Computed values

Y2ScInN4 (space group Cm) (-2% biaxial strain in the (001) plane) was studied in GGA-PBEsol, where its static dielectric constant equals 48.
Experimentally, unstrained HfS2 (CdI2 type, P-3m1) has a static permittivity of 23.1 (in the basal plane, 298 K, from oscillator fit to reflectance, infrared reflectance). CdI2-type hafnium disulphide (uniaxial strain ∥ [1-100]: +1%) was studied in PBE+D3(BJ), where its static dielectric constant equals 30.
As measured, SiO2 (P43212) has a static permittivity of 3.81 (cristobalite, ceramic, microwave frequency). alpha-cristobalite silicon dioxide was studied in GGA-PBE, where its static dielectric constant equals 4.
ScAsO4 (scandium arsenate) (space group I-4) (at the lattice parameters of ScPO4) was studied in GGA-PBEsol, where its static dielectric constant equals 5.
Within GGA-PBEsol, sulvanite Cu3VS4 is found to have a static dielectric constant of 8.
IrSbSe (space group Pca21) (at the lattice parameters of IrSbS) was studied in GGA-PBEsol (remark: doubtful), where its static dielectric constant equals 22.
Within GGA-PBE, layered LiCoO2 (space group R-3m) (+1% biaxial strain in the (0001) plane) (remark: doubtful) is found to have a static dielectric constant of 18.
Within GGA-PBEsol, Ba2ZrTiO6 (space group Fm-3m) is found to have a static dielectric constant of 103.